crystal	symmetry	system	theory	computed Eg (direct) [eV]
NaLaIn2Cl6	R3	-	hybrid DFT (HSE06)	4.738
C10H4N2S2	P-1	under biaxial strain of +1% in the (010) plane, other dimensions fixed	DFT (LDA)	2.264